DFT results

- W2Sn2S7Se (Cm): PBE+D3(BJ) ⟨dNN⟩ (Sn site, 6-fold coordination) 2.693 Å
- HfSnCl8 (No. 3): PBE+D3(BJ) ⟨dNN⟩ (Sn site, 6-fold coordination) 2.496 Å
- SnTaSe2Te2 (No. 8): PBE+D3(BJ) ⟨dNN⟩ (Sn site, 6-fold coordination) 2.884 Å
- Cd3In2SnO8 (No. 8): LDA ⟨dNN⟩ (Sn site, 6-fold coordination) 2.120 Å
- SnZnO2 (No. 12): r²SCAN ⟨dNN⟩ (Sn site, 6-fold coordination) 2.579 Å
- Sn6SSe5 (C2/m): GGA-PBE ⟨dNN⟩ (Sn site, 6-fold coordination) 3.012 Å
- AgCrSnS4 (No. 10): GGA-PBEsol ⟨dNN⟩ (Sn site, 6-fold coordination) 2.562 Å
- SnTiSe3Te (P21/m): rev-vdW-DF2 ⟨dNN⟩ (Sn site, 6-fold coordination) 2.819 Å
- Sn2TiS6 (No. 12): rev-vdW-DF2 ⟨dNN⟩ (Sn site, 6-fold coordination) 2.579 Å
- ordered SnS0.5Te0.5 (No. 8): GGA-PBEsol ⟨dNN⟩ (Sn site, 6-fold coordination) 3.009 Å
- HfSnW2N4O4 (Cm): GGA-PBEsol ⟨dNN⟩ (Sn site, 6-fold coordination) 2.168 Å
- WSnS2Se2 (Cm): PBE+D3(BJ) ⟨dNN⟩ (Sn site, 6-fold coordination) 2.739 Å
- ordered Ge0.25Sn0.75O2 (No. 10): GGA-PBEsol ⟨dNN⟩ (Sn site, 6-fold coordination) 2.055 Å
- Sn3S2Se (No. 10): GGA-PBEsol ⟨dNN⟩ (Sn site, 6-fold coordination) 2.903 Å